Simulation summary

| Formula | Space group | System | Theory | Result | measured |
|---|---|---|---|---|---|
| ScBi2GaO6 | R3 | -1% uniaxial strain along [0001] | PBEsol | volume 12.7 Å³ per atom | - |
| Ga3N2As | Imm2, orthorhombic | +6.75% shear, axes [100] and [010] | SevenNet-0 (machine-learned potential) | energy relative to the unstrained cell 4.428 meV/atom; shear stress 1.361 GPa | - |
| wurtzite GaSb | P63mc | - | PBE | shear modulus (Hill average) 28.39 GPa; Young's modulus (Hill average) 70.24 GPa; elastic constant C11 86.19 GPa; elastic constant C12 28.40 GPa; elastic constant C13 18.20 GPa; elastic constant C33 98.95 GPa | GaSb (F-43m): shear modulus 34 GPa (polycrystal, 298 K), Young's modulus 85 GPa (polycrystal, 298 K) |
| CdGeN2 | P3m1, trigonal | fixed ZnGeN2 cell | PBE | mean distance to the nearest neighbour 1.862 Å; mean distance from the Cd site to its 4 nearest neighbours 2.090 Å | - |
| Zn4InGaO7 | P63/mmc | - | PBE | volume 12.3 Å³ per atom | - |
| LaNi2Si2 | I4/mmm, tetragonal | fixed LaNi2Ge2 cell | PBEsol | density of states within about 0.2 eV of the Fermi level 0.777 states/eV per atom | - |
| LaFeS3 | Pm-3m, cubic | - | PET-OMat-S (machine-learned potential) | volume 19.0 Å³ per atom | - |
| La3ScO6 | P3m1, trigonal | - | PBEsol | calculated band gap 3.37 eV | - |
| MnNi3 | Pm-3m, cubic | (110) biaxial strain, ε_∥ = +1.6%, ε_⊥ = 0 | MEAM (force field) | energy relative to the unstrained cell 6.935 meV/atom; mean in-plane stress, positive in tension 5.905 GPa | - |
| Au5Bi | R32, rhombohedral | - | PBE | formation energy 0.04 eV per atom | - |
| LiSbHf2O6 | I-42m | - | PBEsol | formation energy -2.65 eV per atom | - |
| MnTaPSb | P3m1 | at 2 GPa | LDA | magnetic moment 0.43 μB per atom | - |